Computed values

Task: estimate the PBEsol result for La3EuPo4 (Pm-3m).
Answer: formation energy per atom -1.29 eV atom⁻¹

Q: What does PET-OMAD-S (machine-learned potential) give for BeCdSe2 (#8)?
A: The formation energy per atom is -0.64 eV atom⁻¹.

Q: What does optB88-vdW give for CdPb4Te5 (I4/mmm) (remark: doubtful: it includes the strain energy of another functional's geometry)?
A: The formation energy per atom is -0.39 eV atom⁻¹.

Q: What does LDA give for NbAu (P4/mmm)?
A: The formation energy per atom is -0.17 eV atom⁻¹.